Crystal & Symmetry & Method & Calculated least direct gap with spin-orbit coupling [eV] \\
\hline
rhombohedral In2ZrI6 & R-3, #148 & r²SCAN+rVV10 & 1.55 \\
monoclinic InGa2PaCl8 & P2/m, #10 & r²SCAN+rVV10 & 1.05 \\
monoclinic Mg2Te3O8 & C2/c, #15 & r2SCAN & 4.02 \\
monoclinic AgAuO2 & C2/m, #12 & r²SCAN+rVV10 & 0.59 \\